Pd2YGe (Pnma) | r2SCAN | n(Y 4d) per atom summed over filled states 1.9 | normalized first moment of the occupied Y 4d projected density of states about EF -2.78 eV | n(Pd 4d) per atom summed over filled states 9.3 | normalized first moment of the occupied Pd 4d projected density of states about EF -3.52 eV | n(Ge 4s) per atom summed over filled states 1.3 | normalized first moment of the occupied Ge 4s projected density of states about EF -9.46 eV
YScPdAg (F-43m) | r2SCAN | n(Y 4d) per atom summed over filled states 2.2 | normalized first moment of the occupied Y 4d projected density of states about EF -2.22 eV | n(Sc 3d) per atom summed over filled states 1.7 | normalized first moment of the occupied Sc 3d projected density of states about EF -1.83 eV | n(Pd 4d) per atom summed over filled states 9.3 | normalized first moment of the occupied Pd 4d projected density of states about EF -3.33 eV
TlH2AsO4 (I-42d) | r2SCAN | n(As 4s) per atom summed over filled states 0.6 | band center ε_4s − E_VBM of occupied As states -8.88 eV | n(As 4p) per atom summed over filled states 1.2 | band center ε_4p − E_VBM of occupied As states -4.80 eV | n(O 2p) per atom summed over filled states 4.9 | band center ε_2p − E_VBM of occupied O states -2.61 eV
Rb2CeP2S7 (C2) | r²SCAN+rVV10 | n(Rb 4p) per atom summed over filled states 6.0 | band center ε_4p − E_VBM of occupied Rb states -11.22 eV | n(Ce 5d) per atom summed over filled states 1.7 | n(Ce 4f) per atom summed over filled states 1.2 | band center ε_4f − E_VBM of occupied Ce states -0.24 eV | n(P 3p) per atom summed over filled states 2.8